Computed values

When MoCl5 adsorbed on a full inhibitor layer of aniline (bound by aniline + OH* → C6H6N* + H2O; 4.5 per nm²) on amorphous Al2O3 with 7.2 OH per nm² (1.11 nm² cell) is calculated with transition-state theory on HSE06-D3(BJ)//r²SCAN+rVV10 (remark: not checked against measurements; its electronic state is in doubt; one patch of a glass that a learned potential made; the slab has a lower form; with estimated vibrations), the Arrhenius E_des for intact molecular desorption at 400 °C is 0.46 eV, the 250 °C rate constant for desorption as the intact molecule, as log10(k/s⁻¹) is 12.0 and the 400 °C rate constant for desorption as the intact molecule, as log10(k/s⁻¹) is 13.1. We ran transition-state theory on r²SCAN+rVV10 on (cyclopentadienyl)tris(dimethylamido)hafnium adsorbed on a full inhibitor layer of benzaldehyde (bound by benzaldehyde → C7H5O* + ½ H2; 2.0 per nm²) on clean (110) surface of tungsten (lateral cell area: 1.48 nm²) (remark: not checked against measurements; with estimated vibrations) and found that its Arrhenius E_des for intact molecular desorption at 250 °C is 0.88 eV, its log10 of the prefactor of molecular desorption in s⁻¹ at 250 °C is 19.1, its 150 °C rate constant for desorption as the intact molecule, as log10(k/s⁻¹) is 8.6, its 250 °C rate constant for desorption as the intact molecule, as log10(k/s⁻¹) is 10.6 and its 350 °C rate constant for desorption as the intact molecule, as log10(k/s⁻¹) is 12.0.